Computed values

Q: What does r2SCAN with spin–orbit coupling give for the scandium chromium iodide ScCrI6 (P-31m)?
A: The m_orb(I) for M ∥ c is 0.010 μB, the orbital moment μ_L of Cr with magnetisation parallel to [210] is 0.058 μB and the orbital moment μ_L of I with magnetisation parallel to [210] is 0.012 μB.

Task: estimate the r2SCAN result for the Mg-Ir-Sn compound MgIrSn (P4/nmm).
Answer: principal component of the electric field gradient at the iridium site 1.94 ×10²¹ V/m² and (V_xx − V_yy)/V_zz at the Ir site 0.00

Q: What does r2SCAN+rVV10 give for Rb8I4Br3 (C2/m)?
A: The conduction-band effective mass is 0.90 mₑ.

Q: What does r2SCAN give for Hf3IrPd2Al3 (P-62m)?
A: The magnitude of C_Q(Ir) is 242 MHz and the highest-frequency Ir NQR line is 121 MHz.

Q: What does r2SCAN give for the Sc-Fe-Rh compound Sc4FeRh3 (I4/mmm)?
A: The average Bader volume per Sc atom is 10.4 Å³, the average Bader volume per Fe atom is 19.1 Å³ and the average Bader volume per Rh atom is 24.0 Å³.

Task: estimate the r2SCAN result for the Zr-Ir-Au compound Zr4IrAu (P4/mmm).
Answer: principal component of the electric field gradient at the iridium site -12.4 ×10²¹ V/m², (V_xx − V_yy)/V_zz at the Ir site 0.00, magnitude of C_Q(Ir) 245 MHz, highest-frequency Ir NQR line 122 MHz, principal component of the electric field gradient at the gold site -19.4 ×10²¹ V/m² and (V_xx − V_yy)/V_zz at the Au site 0.00

Task: estimate the r2SCAN+rVV10 result for the cesium gold plutonium telluride CsAuPuTe3 (P2_1/m).
Answer: average Bader volume per Cs atom 37.8 Å³, average Bader volume per Au atom 26.3 Å³, average Bader volume per Pu atom 21.6 Å³ and average Bader volume per Te atom 41.5 Å³

Q: What does HSE06 with spin–orbit coupling give for Ag3InGa2Se6 (I-4)?
A: The intrinsic carrier concentration n_i at T = 600 K is 1.1e+14 per cm³.